Relaxed structures from a DFT study of an O vacancy near the interface of amorphous HfO2 on amorphous In2O3

They can include metastable forms and reference structures, such as a clean host or a free molecule. Learned potentials proposed many of the starting structures, and made any amorphous part.

A periodic cell (Hf80In104O315), relaxed in HSE06:
499
Lattice="11 11 0 -11 11 0 0 0 26.2338" pbc="T T T"
O -0.12 9.491 0.042
O -0.128 20.496 0.04
Hf -3.282 8.12 0.242
Hf -5.471 5.527 0.346
Hf 5.506 5.536 0.331
O -1.485 7.162 0.303
Hf 7.709 8.142 0.253
O -5.201 9.47 0.279
O 5.799 9.466 0.288
O -1.489 18.174 0.302
O -0.001 4.54 0.407
O 0.004 15.535 0.392
O 3.836 17.478 0.548
O 3.829 6.497 0.58
In -1.153 11.236 0.632
In 9.851 11.245 0.621
O -9.938 11.846 0.572
O 1.061 11.841 0.582
In 1.771 16.691 0.6
In 1.766 5.7 0.653
O -3.251 11.84 0.739
O 7.756 11.826 0.73
O 2.721 3.675 1
O 2.719 14.674 0.998
O -8.249 9.69 1.116
O 2.766 9.698 1.125
In 0.772 2.898 1.423
In -6.724 8.322 1.404
In 5.75 11.348 1.401
In -5.26 11.357 1.392
In 0.771 13.897 1.422
In 4.277 8.327 1.471
O -4.53 7.164 1.639
O -7.209 12.282 1.604
O 3.794 12.281 1.614
O 6.464 7.19 1.672
O -2.36 9.315 1.709
O 8.621 9.293 1.748
O -1.085 1.961 1.903
In -0.294 8.335 1.933
O -1.085 12.961 1.912
In -0.322 19.329 1.939
In -3.04 13.856 2.026
In 7.962 13.854 2.034
O 1.481 7.251 2.128
O -5.423 15.629 2.093
O 5.571 15.628 2.113
O 1.432 18.213 2.101
In -8.885 11.155 2.456
In 2.126 11.152 2.474
O -4.872 13.037 2.623
O 6.133 13.035 2.615
In -6.793 14.085 2.687
In 4.218 14.074 2.699
O -2.689 4.732 2.937
O 1.017 4.757 2.893
O -2.67 15.737 2.926
O 0.997 15.727 2.905
O 0.212 10.171 3.092
O 0.198 21.172 3.086
O -5.359 10.21 3.228
O 5.656 10.221 3.249
O 1.364 1.95 3.29
O 1.357 12.947 3.297
In -4.398 5.892 3.429
O -6.835 7.597 3.377
In -3.537 9.198 3.368
In 7.447 9.163 3.414
In -4.378 16.894 3.403
O 4.183 7.617 3.45
In -0.834 5.319 3.623
In -0.83 16.338 3.647
In 2.35 6.477 3.836
O -0.951 7.424 3.761
In 2.347 17.46 3.79
O -0.987 18.44 3.799
In -0.708 1.432 3.928
In -0.703 12.448 3.94
O -2.734 13.032 4.098
O 8.26 13.017 4.1
O 3.491 4.505 4.167
O 3.501 15.509 4.164
O -3.804 7.548 4.472
O -8.354 10.565 4.509
O 2.657 10.575 4.54
O 7.159 7.524 4.567
In -4.657 11.962 4.55
In 6.35 11.966 4.561
O -6.644 12.994 4.628
O 4.38 13.005 4.649
In 1.576 3.611 4.654
In 1.604 14.596 4.65
O -0.558 3.414 4.754
O -0.546 14.431 4.828
In -6.814 9.066 4.865
O -3.113 10.458 4.945
In 4.193 9.061 4.98
O 7.864 10.435 4.986
In 0.785 9.597 5.057
In 0.757 20.591 5.053
O -4.576 15.932 5.331
O 2.201 19.052 5.304
O -4.556 4.986 5.401
O 2.221 8.058 5.361
In -2.665 3.542 5.573
O 1.292 5.578 5.58
In -2.025 7.494 5.644
In -2.679 14.535 5.568
O 1.294 16.578 5.554
O -0.316 0.463 5.702
O -1.753 5.465 5.676
O -0.309 11.47 5.705
O -1.802 16.466 5.691
In -2.047 18.498 5.722
In -6.223 14.688 5.793
In 4.814 14.726 5.802
O -5.926 10.683 6.144
In -7.805 11.87 6.116
In 3.211 11.877 6.166
O -4.314 13.369 6.215
O 6.713 13.35 6.231
O 5.021 10.649 6.258
O 1.823 2.539 6.42
O 1.819 13.528 6.42
O -0.651 8.892 6.461
O -0.69 19.908 6.486
O -6.37 7.919 6.618
O 4.612 7.85 6.746
In -2.01 10.532 6.668
In 8.958 10.574 6.704
In -0.224 4.953 7.04
In 6.058 6.281 6.952
In 2.634 6.718 7.039
In -0.206 15.886 6.964
In 2.628 17.73 6.984
In -4.969 6.339 7.126
O 4.221 5.167 7.213
O -3.404 7.862 7.168
O 4.187 16.225 7.201
O 7.517 7.775 7.326
O -1.35 3.115 7.426
O 4.227 13.387 7.435
In 0.337 1.577 7.535
In 0.337 12.567 7.539
O -6.797 13.32 7.45
O -1.374 14.11 7.468
O -9.116 10.889 7.592
O 1.869 10.919 7.666
In -5.004 12.342 7.849
In -5.269 9.32 7.855
In 5.991 12.338 7.874
O 1.598 5.032 8.147
O 7.384 10.745 8.123
O -3.596 10.752 8.056
O 1.572 15.986 8.126
In 5.596 9.273 8.189
O -0.844 17.428 8.228
O -0.914 6.439 8.331
O -0.887 11.106 8.399
O 10.127 11.114 8.404
In 2.964 3.587 8.532
In 2.994 14.613 8.547
O 1.687 18.683 8.549
O -3.703 5.17 8.581
O 1.67 7.691 8.589
In 0.399 9.297 8.606
O -3.783 16.219 8.602
In 0.4 20.294 8.587
O -6.27 10.93 8.97
In -2.719 7.177 9.075
O -5.052 7.654 9.096
O 4.646 11.112 9.083
In -2.578 18.078 9.077
In -2.289 3.49 9.35
O 1.535 2.142 9.357
O 1.481 13.209 9.368
In -2.309 14.473 9.374
In -8.303 11.329 9.566
O -4.361 13.38 9.557
O 6.617 13.44 9.566
In 0.706 6.058 9.741
O -1.42 8.862 9.689
In 2.624 11.406 9.683
In 0.734 17.055 9.69
O -1.402 19.868 9.685
O -0.506 4.311 9.939
In -2.358 10.788 9.995
In 8.618 10.826 10.013
O -0.61 15.423 10.05
In -5.001 15.451 10.141
O 4.02 4.153 10.184
O 4.066 15.235 10.159
In 6.056 15.525 10.152
O -9.582 9.957 10.396
O 1.342 10.005 10.47
O -1.69 1.816 10.627
O -1.686 12.815 10.65
O -4.282 9.98 10.797
In -5.346 11.767 10.814
O 6.642 10.16 10.856
In 5.543 11.992 10.882
In 5.583 8.108 10.998
In 0.4 2.895 11.109
In -5.32 8.007 11.15
In 0.342 13.916 11.096
O -3.121 18.36 11.068
O -3.071 7.309 11.164
O 3.509 7.446 11.21
O -3.162 4.28 11.297
O -7.432 7.436 11.261
O -7.307 12.053 11.276
O -3.239 15.266 11.315
O 3.564 12.236 11.396
O 0.439 18.163 11.406
O 1.651 4.806 11.524
O 0.434 7.177 11.454
O 1.662 15.759 11.527
O 5.69 5.987 11.57
O -5.257 5.917 11.71
In -1.323 8.273 11.816
In -1.325 19.295 11.79
In 1.98 19.599 11.847
In 3.637 5.448 11.937
In 1.962 8.608 11.876
In 3.667 16.427 11.947
O -1.967 10.283 12.068
O 8.98 10.278 12.091
In 8.309 13.609 12.424
O -4.255 12.171 12.478
O 6.698 12.292 12.525
In -2.739 13.611 12.457
In -3.326 5.88 12.721
O 0.927 12.611 12.717
In -3.434 16.961 12.654
O 1.144 1.773 12.763
O -0.769 3.697 12.851
In -7.807 13.147 12.946
O -0.775 14.694 12.888
In 0.169 16.532 12.885
In 0.227 5.536 12.987
O 5.796 8.657 13.078
In 7.055 10.308 13.113
In 3.011 13.307 13.111
O -6.565 14.736 13.089
O 4.467 14.735 13.112
O -5.189 8.712 13.166
In -3.796 10.257 13.241
O 0.185 9.084 13.304
In -0.487 11.037 13.276
O -1.564 17.792 13.332
O 0.174 20.002 13.293
O -1.506 6.797 13.398
O -7.907 9.084 13.527
O 3.108 9.111 13.535
In 10.16 10.764 13.725
O -1.738 12.571 14.014
O 9.288 12.604 14.014
O 3.953 6.12 14.13
O 3.96 17.104 14.142
O -3.838 14.442 14.189
O 7.236 14.492 14.196
O 1.643 14.872 14.207
O 1.485 4.129 14.295
Hf 0.178 2.67 14.531
O -4.328 16.999 14.522
O -4.283 6.024 14.55
O -7.311 11.991 14.584
O 3.649 12.042 14.62
Hf 0.109 13.662 14.607
O 0.796 6.563 14.74
Hf -6.5 8.095 14.69
Hf 4.521 8.12 14.669
O -2.298 9.28 14.696
O 8.797 9.327 14.657
O 0.743 17.365 14.72
In -8.769 10.441 14.778
In 2.26 10.461 14.831
Hf -5.618 15.319 14.798
Hf 5.432 15.323 14.794
O 0.517 0.551 15.12
Hf -0.552 8.08 15.13
O 6.907 11.329 15.122
O 0.51 11.572 15.112
Hf -0.554 18.952 15.142
O -4.107 11.356 15.157
Hf 2.418 5.565 15.517
Hf 2.439 16.49 15.502
Hf -3.072 13.2 15.625
Hf 7.966 13.208 15.619
O -1.292 3.6 15.668
O 6.232 8.434 15.727
O 1.205 8.904 15.745
O -1.334 14.623 15.669
O 1.17 19.837 15.699
O -4.879 8.399 15.838
O 3.581 3.895 15.912
O 3.617 14.872 15.927
O 3.9 9.777 16.048
O -7.189 9.759 16.076
Hf -6.08 11.617 16.204
Hf 4.943 11.635 16.193
O -1.819 17.488 16.233
O -1.768 6.533 16.261
O 3.365 7.243 16.312
O -5.115 13.596 16.281
O 5.923 13.602 16.257
O 3.307 18.19 16.299
Hf -3.847 6.844 16.427
Hf -3.87 17.826 16.419
Hf 8.055 10.029 16.487
Hf -2.912 10.082 16.492
O 0.951 2.458 16.558
O -1.853 11.833 16.594
O 9.166 11.77 16.562
O 0.899 13.458 16.605
O -5.275 5.354 16.686
O -5.292 16.349 16.685
O -0.955 9.378 16.913
O -1.025 20.203 16.887
Hf -1.596 4.741 17.268
Hf -1.63 15.723 17.302
Hf 0.116 0.832 17.398
O 1.759 5.097 17.378
Hf 2.279 8.549 17.389
Hf 0.101 11.775 17.396
O 1.759 16.058 17.359
Hf 2.275 19.556 17.352
O -2.951 3.232 17.473
O -4.754 10.709 17.478
O 6.264 10.72 17.478
O -2.977 14.22 17.489
Hf 2.577 3.166 17.632
O -7.349 12.166 17.628
O 3.677 12.172 17.63
Hf 2.587 14.128 17.643
O -3.178 8.378 17.746
O 7.73 8.347 17.752
O -9.539 10.421 17.893
O 1.534 10.435 17.893
Hf -4.767 14.987 18.002
Hf 6.253 14.992 17.994
O 0.673 7.512 18.141
O 0.682 18.481 18.117
O -3.351 5.62 18.239
O -3.368 16.61 18.247
O -6.602 14.443 18.559
O 4.414 14.448 18.558
O -0.379 4.46 18.772
Hf -1.08 8.621 18.824
O 8.504 10.334 18.811
O -2.517 10.37 18.827
O -0.384 15.454 18.777
Hf -1.047 19.601 18.845
O 1.501 1.703 18.936
O 1.515 12.687 18.949
O -0.916 1.562 19.031
O -0.898 12.543 19.042
Hf -4.426 9.668 19.122
Hf 6.577 9.662 19.125
O -7.827 9.06 19.172
O 3.186 9.054 19.204
Hf 1.219 16.829 19.348
Hf 1.21 5.841 19.369
O -5.16 7.838 19.384
O 5.823 7.845 19.43
Hf -8.082 11.163 19.372
Hf 2.935 11.16 19.381
O 2.136 3.91 19.635
O 3.138 6.297 19.59
O 2.144 14.901 19.627
O 3.142 17.296 19.581
O -1.96 7.203 19.914
O -6.034 10.707 19.922
O 4.981 10.722 19.919
O -1.974 18.202 19.908
Hf 0.243 2.94 20.13
Hf 0.254 13.927 20.126
O -4.873 15.459 20.087
O 6.145 15.459 20.084
Hf -3.856 6.392 20.223
Hf -3.871 17.393 20.235
O -0.498 9.891 20.262
O -0.492 20.905 20.268
Hf -2.041 11.58 20.435
Hf 8.961 11.571 20.425
Hf -6.977 7.695 20.509
Hf 4.017 7.683 20.54
Hf -6.907 14.654 20.53
Hf 4.106 14.655 20.526
O -3.781 12.782 20.616
O 7.224 12.778 20.612
O 0.464 18.435 20.621
O 0.49 7.42 20.658
O -7.33 12.688 20.786
O 3.676 12.693 20.795
O -3.806 10.222 21.063
O 7.207 10.221 21.056
O 0.285 4.904 21.179
O -9.066 10.737 21.215
O 1.938 10.734 21.223
O 0.294 15.907 21.169
O -1.39 2.45 21.338
O -2.567 5.123 21.295
O -1.386 13.452 21.339
O -2.572 16.121 21.295
O 5.466 6.643 21.541
O -5.529 6.664 21.51
Hf -5.359 11.754 21.541
Hf 5.645 11.758 21.544
Hf 0.844 20.089 21.747
Hf 0.847 9.087 21.756
Hf -3.56 14.479 21.844
Hf 7.445 14.48 21.837
Hf -1.102 17.522 21.844
Hf -1.099 6.523 21.852
O 1.11 2.464 21.987
O 3.207 4.702 21.984
O -3.196 7.563 22.026
O 1.113 13.463 21.988
O 3.209 15.697 21.979
O -3.2 18.561 22.026
O 2.766 19.063 22.043
O 2.772 8.06 22.076
O -5.622 13.837 22.145
O 5.386 13.836 22.144
O -1.667 11.095 22.381
O 9.33 11.097 22.377
O -0.989 8.502 22.661
O -6.733 10.927 22.742
O 4.273 10.926 22.745
O -0.995 19.502 22.656
Hf -8.508 12.062 22.814
Hf 2.498 12.062 22.817
Hf -2.953 9.537 22.896
Hf 8.044 9.54 22.896
Hf 1.327 4.44 23.011
Hf 1.326 15.438 22.999
O -4.55 4.78 23.191
O 0.669 6.447 23.195
O -4.54 15.772 23.21
O 0.666 17.453 23.173
Hf -0.753 1.761 23.273
Hf -0.749 12.758 23.277
Hf -4.544 6.8 23.388
Hf 6.473 6.794 23.407
O -4.21 11.295 23.523
O 6.793 11.294 23.523
O -2.777 13.738 23.502
O 8.219 13.745 23.503
O -4.849 8.829 23.639
O 6.153 8.824 23.643
Hf -6.566 15.389 23.63
Hf 4.432 15.39 23.629
O -10.162 11.577 23.813
O 0.841 11.576 23.814
O -7.981 13.804 23.824
O 3.02 13.807 23.827
O 1.135 20.015 23.843
O -1.744 6.242 23.932
O 1.136 9.009 23.86
O -1.753 17.247 23.93
O -0.228 3.625 23.994
O 4.566 6.422 24.033
Hf 2.604 7.292 24.042
O -0.232 14.63 23.983
O 4.545 17.431 23.984
Hf 2.599 18.298 24.015
O 2.51 5.208 24.486
Hf -5.975 10.295 24.549
O 2.498 16.215 24.483
Hf 5.025 10.291 24.556
Hf -0.535 7.849 24.714
Hf -0.544 18.856 24.711
O -2.43 8.981 24.814
O 8.566 8.989 24.817
O -7.501 8.918 24.916
O 3.5 8.923 24.922
O -7.847 11.435 24.882
O 3.156 11.44 24.885
O -1.611 12.089 25.015
O 9.388 12.095 25.009
Hf -3.536 12.732 25.101
Hf 7.462 12.735 25.101
In -1.567 4.686 25.315
In -1.569 15.686 25.31
O -4.13 6.554 25.424
O -6.022 14.898 25.53
O 4.985 14.901 25.527
O -4.122 17.56 25.45
O 1.251 7.304 25.625
Hf -9.228 10.111 25.551
Hf 1.779 10.115 25.561
O -5.495 12.123 25.589
O 5.507 12.12 25.596
O 1.25 18.318 25.604
In -7.435 13.244 25.887
In 3.573 13.245 25.893
O -3.1 3.532 26.175
O -3.095 14.529 26.169
